DFT results

Q: What does r²SCAN give for substitutional Ta on Ru sites at the Σ3 (111)[1-10] STGB in CsCl-structured RuAl (solute coverage 1.62 atoms/nm²) (remark: not checked against measurements)?
A: The segregation energy from the same sort of site in bulk RuAl (negative if bound) (most stable site) is -0.45 eV.